DFT results

r2SCAN+rVV10 predicts that the reaction Al (adatom) + In (top layer) → Al (top layer) + In (adatom) (an adatom's exchange into the top layer) on clean InP(110) (1.47 nm² cell) (remark: not checked against measurements) has an activation barrier of 0.81 eV and a reverse barrier (from an intermediate) of 1.75 eV.

ωB97M-V//ωB97X-D3(BJ) predicts that the gas-phase dissociation InCl2(OPh)⁻ → InCl2 + OPh⁻ (remark: not checked against measurements) has a dissociation energy at 0 K of 2.51 eV.